Simulation summary

[LAK + Boltzmann transport with a constant mean free path] rock-salt YP, crystal structure from r2SCAN (remark: not checked against measurements; its Fermi surface is small, so slight doping could change this greatly): [ρ(B) − ρ(0)]/ρ(0) (orbital, B ⊥ J, mean of three axes, Bλ = 100 T nm) = 4.8 %, [ρ(B) − ρ(0)]/ρ(0) (orbital, B ⊥ J, mean of three axes, Bλ = 1000 T nm) = 210 %, orbital contribution to the longitudinal magnetoresistance at Bλ = 100 T nm, averaged over x, y and z = 0.44 %, orbital contribution to the longitudinal magnetoresistance at Bλ = 1000 T nm, averaged over x, y and z = 2.3 %
[optB88-vdW//rev-vdW-DF2] MoO2Br2* dissociation to MoOBr2* + O* on Br/Mo(110) with 5.3 Br atoms/nm², in-plane cell area 1.12 nm² (remark: the same calculation in rev-vdW-DF2 missed its lab check on clean surfaces' barriers; the saddle has no imaginary mode on a rigid slab; the layer rearranges into a higher form than its reference, and a lower one may exist): apparent activation energy relative to the gas-phase reactant = -3.42 eV, transition-state energy relative to that on the clean surface, both referenced to the gas phase = 1.61 eV
[r2SCAN+rVV10 on rescaled rev-vdW-DF2 geometries] one F atom filling a monovacancy 2.2 Å beneath the W(110) surface (remark: the same calculation in rev-vdW-DF2 missed its lab check on pure metals): F_W defect formation energy with chemical potentials fixed by gas-phase HF minus ½ H2 for F and the elemental solid for W = 4.41 eV, E_segr from a like site at 4.4 Å depth to this site (negative if exothermic) = -0.51 eV
[rev-vdW-DF2] TaF2 adsorbed on N-terminated ε-TaN(10-11): net Bader charge of the adsorbate = 0.38 e, work function change upon adsorption at one adsorbate per 1.12 nm² = 0.50 eV, largest harmonic frequency of the adsorbed species = 622 1/cm
[PBEsol + Boltzmann transport with a constant mean free path] CaRhSn2 (space group Cmcm), geometry optimized at the r²SCAN level, axis convention a < c < b (remark: not checked against measurements): [ρ(B) − ρ(0)]/ρ(0) (orbital, B ⊥ J, mean of three axes, Bλ = 100 T nm) = 2.1 %, [ρ(B) − ρ(0)]/ρ(0) (orbital, B ⊥ J, mean of three axes, Bλ = 1000 T nm) = 43 %, orbital contribution to the longitudinal magnetoresistance at Bλ = 100 T nm, averaged over x, y and z = 0.69 %, orbital contribution to the longitudinal magnetoresistance at Bλ = 1000 T nm, averaged over x, y and z = 12 %
[transition-state theory on rev-vdW-DF2//r2SCAN+rVV10] amorphous SiO2 with 4.1 OH/nm², tetrakis(dimethylamido)hafnium adsorbed on a full inhibitor layer of trimethoxy(phenyl)silane (bound by SiPh(OMe)3 + H* → SiC8H11O2* + CH4O; 2.1 per nm²), A = 1.45 nm² per cell (remark: not checked against measurements; one patch of a glass that a learned potential made; the slab has a lower form; with estimated vibrations): Arrhenius E_des for intact molecular desorption at 250 °C = 0.67 eV, log10(k_des/s⁻¹) for molecular desorption at 150 °C = 11.1, log10(k_des/s⁻¹) for molecular desorption at 250 °C = 12.6
[r2SCAN on r2SCAN+rVV10 geometries] Ru(0001), with a quarter layer of O in hcp hollows (2×2), Cl atom (bonded to Hf, and to 2 Ru of the surface) of intact adsorbed HfCl4, coverage 0.99 per nm²: ground-state Bader charge of Cl = -0.58 e, final-state Bader charge of Cl, including the core-hole charge = -0.02 e, increase in the adsorbate's Bader electron population with the core hole (an overestimate of the charge transfer) = 0.55
[LDA on r2SCAN+rVV10 geometries] c-ZrO2 (111) slab in vacuum (Fm-3m, 3 cation layers), clean surface, symmetry-constrained (remark: not checked against measurements): parent bulk phase energy with the monoclinic (P21/c) bulk set to zero = 94.9 meV per cation
[r2SCAN (VASP)] Ge (space group P63/mmc), Pb on Ge's site at the I3 (T2) stacking fault on (0001), charge 0: Bader charge of Pb at the site nearest the fault plane = 0.1 e, minimum Pb–Ge separation for the site nearest the fault plane = 2.636 Å, distance of the Pb atom from its nominal position when occupying the site nearest the fault plane = 0.01 Å, Bader charge of Pb far from the fault = 0.1 e, shortest Pb–Ge bond length far from the fault = 2.640 Å, off-site shift Δr(Pb) at a site remote from the fault = 0.01 Å
[binary-encounter-Bethe (BEB) theory on Hartree-Fock orbitals with an ωB97M-V threshold] gaseous CaCl, name: calcium monochloride (remark: not checked against measurements): k_ion (Maxwellian electrons, kBT = 2 eV) = 2.6e-15 m³/s, k_ion (Maxwellian electrons, kBT = 3 eV) = 9.8e-15 m³/s, k_ion (Maxwellian electrons, kBT = 5 eV) = 3.3e-14 m³/s, k_ion (Maxwellian electrons, kBT = 10 eV) = 1e-13 m³/s
[r2SCAN-D4//ωB97X-D3(BJ)] gas-phase reaction MoCl5 + Si(CH3)(OSiH3)3 → Mo(CH3)Cl4 + SiCl(OSiH3)3, second reactant: a molecular model of a methyl; surface modeled: a low-k organosilicate (remark: not checked against measurements): activation enthalpy at 298 K relative to the separated reactants on the doublet surface = 150.9 kJ mol⁻¹
[ωB97M-V//ωB97X-D3(BJ)] gas-phase Fe(CO)2(OH2)⁺ production via e⁻ + Fe(CO)3(OH2) → Fe(CO)2(OH2)⁺ + CO + 2e⁻ (remark: not checked against measurements): thermochemical threshold Eth(0 K) = 7.05 eV
[rev-vdW-DF2] atomic Cl on the Si-terminated tetragonal MoSi2(112) surface, 1.2 Cl atoms/nm², most stable site: frequency ν of the softest of the three localized Cl modes with the host held fixed = 48 1/cm, frequency ν of the second stiffest of the three localized Cl modes with the host held fixed = 74 1/cm, ν_max(Cl) (highest of 3 modes, fixed host) = 312 1/cm
[RPBE at r2SCAN's lattice] bixbyite In2O3 (space group Ia-3), aluminum–carbon defect pair (Al_In–C_O), C1 geometry, q = +2 (remark: the structure may be metastable in r2SCAN): average C–O bond length over 2 bonds to the defect C = 1.291 Å, average Al–O bond length over 3 bonds to the defect Al = 1.789 Å
[scalar-relativistic CCSD(T)] isolated neutral Zr–Cd diatomic system, lowest electronic state found, relative to the separated-atom limit (remark: not checked against measurements): energy relative to the separated atoms at R = 1.6 Å = 20.65 eV, energy relative to the separated atoms at R = 1.8 Å = 10.10 eV, energy relative to the separated atoms at R = 2 Å = 4.896 eV, energy relative to the separated atoms at R = 2.2 Å = 2.260 eV, energy relative to the separated atoms at R = 2.4 Å = 0.965 eV, energy relative to the separated atoms at R = 2.6 Å = 0.388 eV
[r2SCAN+rVV10] wurtzite AlN(0001) film sandwiched between two Cu(111) electrodes under short-circuit boundary conditions, 8 cation layers, fcc copper pseudomorphic to the film, single ferroelectric domain, abrupt junctions (remark: this method missed its lab check; includes any change in the interface's bonding): Φn(P away from electrode) − Φn(P toward electrode) = 0.39 eV, n-type SBH difference between polarization states (away from minus toward the electrode, scaled to large film thickness) = 0.40 eV, effective charge-screening length l_eff = 0.013 Å